First-principles data

1. alpha-nitrogen [Pa-3], pressurized to 1.5 GPa: PBEsol+D3(BJ) (remark: doubtful: the result may have an error that comes from the set-up or the analysis) lowest optical phonon at the zone centre (negative if imaginary) -28.35 cm⁻¹
2. CaSnN2 [P4/nmm]: TASK mean electron mass 0.26 electron masses